DFT results

formula & space group & case & method & remark & result & experiment \\
\hline
Al2CTe & R3m & +4.5% shear strain between [1-100] and [0001] & rev-vdW-DF2 & - & softest optical mode frequency at q = 0 (negative if unstable) 108.4 cm^-1 & - \\
ordered AlTe$_{0.5}$Se$_{0.5}$ & R3m & - & PBE+D3(BJ) & - & softest optical mode frequency at q = 0 (negative if unstable) 54.40 cm^-1 & - \\
YAu2Cd & Fm-3m & - & DFT-PBEsol & - & softest optical mode frequency at q = 0 (negative if unstable) 67.58 cm^-1 & - \\
ZrSiO$_4$ & Cmmm & - & DFT-PBE & - & softest optical mode frequency at q = 0 (negative if unstable) 144.4 cm^-1; average ε$_∞$ 4.570; direction-averaged n(0) 2.138 & ZrSiO4 (phase not stated): electronic permittivity 3.8 (from refractive index squared); ZrSiO4 (zircon): refractive index 1.923 (at 589 nm, birefringent) \\
wurtzite AlN & P6$_3$mc & - & rSCAN & - & softest optical mode frequency at q = 0 (negative if unstable) 250.9 cm^-1 & - \\
B4 MgO & - & - & DFT-PBEsol & - & softest optical mode frequency at q = 0 (negative if unstable) 192.1 cm^-1 & - \\
Ga$_3$PSb$_2$ & Imm2 & ε$_{biax}$ = -2.4% in the (010) plane & DFT-r2SCAN & - & softest optical mode frequency at q = 0 (negative if unstable) 64.88 cm^-1 & - \\
MoVSi$_2$ & Cmmm & - & PET-OMat-S (machine-learned potential) & - & softest optical mode frequency at q = 0 (negative if unstable) -132.4 cm^-1 & - \\
wurtzite AlP & - & - & DFT-PBEsol & - & softest optical mode frequency at q = 0 (negative if unstable) 97.85 cm^-1; average ε$_∞$ 8.406 & AlP (sphalerite, F-43m): electronic permittivity 7.5 (derived from refractive index measurements) \\
LaLuO$_3$ & P3m1 & ε$_{biax}$ = +0.8% in the (0001) plane & DFT-PBEsol & - & softest optical mode frequency at q = 0 (negative if unstable) 99.67 cm^-1 & - \\
SrHfS$_6$ & - & sheet & PET-MAD-S 1.6 (machine-learned potential) & - & softest optical mode frequency at q = 0 (negative if unstable) 49.56 cm^-1 & - \\
Zr$_2$NO & R-3m & - & SevenNet-l3i5 (machine-learned potential) & - & softest optical mode frequency at q = 0 (negative if unstable) 147.3 cm^-1 & - \\
PbZnSeTe & P3m1 & - & PET-OMAD-S (machine-learned potential) & - & softest optical mode frequency at q = 0 (negative if unstable) 20.32 cm^-1 & - \\
SrFCl & F-43m & - & DFT (LDA) & - & softest optical mode frequency at q = 0 (negative if unstable) 121.5 cm^-1 & - \\
ZnSnO$_3$ & R3m & ε$_{biax}$ = +2.4% in the (0001) plane & DFT (LDA) & - & softest optical mode frequency at q = 0 (negative if unstable) 126.0 cm^-1 & - \\
HgZnS2 & P63mc & +1.6% uniaxial strain along [11-20] & DFT-PBEsol & - & softest optical mode frequency at q = 0 (negative if unstable) 24.69 cm^-1 & - \\
BaCaTi$_2$O$_6$ & Imm2 & - & SevenNet-0 (machine-learned potential) & - & softest optical mode frequency at q = 0 (negative if unstable) -100.1 cm^-1 & - \\
NbSe$_2$ & - & sheet & GFN1-xTB (tight binding) & - & softest optical mode frequency at q = 0 (negative if unstable) 111.0 cm^-1 & - \\
WMoS$_2$Te$_2$ & P-6m2 & - & rev-vdW-DF2 & - & softest optical mode frequency at q = 0 (negative if unstable) 19.12 cm^-1 & - \\
Ba3SiSe & P3m1 & on the lattice of Sr3SiSe & PET-OMat-S (machine-learned potential) & - & softest optical mode frequency at q = 0 (negative if unstable) 47.52 cm^-1 & - \\
SrCuFeO₃ & P2/m, monoclinic & - & rigid-ion Morse (force field) & doubtful: it relaxed to a cell whose proportions differ from the given one's by over 8% & softest optical mode frequency at q = 0 (negative if unstable) -211.0 cm^-1 & - \\
InBr & Cmcm & uniaxial strain ∥ [100]: -2% & DFT (LDA) & - & softest optical mode frequency at q = 0 (negative if unstable) 24.64 cm^-1 & - \\
TaO2F & P4/mmm & -2.4% uniaxial strain along [001] & PET-MAD-S 1.6 (machine-learned potential) & - & softest optical mode frequency at q = 0 (negative if unstable) -120.8 cm^-1 & - \\
Ga$_3$Al$_3$As$_5$Sb & P3m1 & ε$_{biax}$ = -1% in the (0001) plane & DFT-r2SCAN & - & softest optical mode frequency at q = 0 (negative if unstable) 38.95 cm^-1 & - \\